When gray tin (Sn) is calculated with r2SCAN-L, the DOS within ~0.4 eV of E_F is 0.068 states/eV per atom. We ran hybrid DFT (HSE06) on Hf-site Sc (Sc_Hf) (site 2 of 2) in Hf3Pd4Bi2Sb2 (Fmm2) (1/9 substitution) and found that its substitutional energy is -0.57 eV. When a neutral Ti-on-Nb antisite (Ti_Nb) (next to 4 Nb, 2 Ta and 2 Ti) in TiTaNb3 (P-1) (periodic cell with 30 atoms) is calculated with DFT (r2SCAN), the DOS within ~0.4 eV of E_F is 1.373 states/eV per atom. When Al-site In (In_Al) (site 2 of 2) in Ga2AlAs3 (R3) (1/4 substitution) is calculated with PBE0-1/3, the calculated largest E_g near the Fermi energy is 2.617 eV and the calculated HOMO-LUMO gap is 2.617 eV.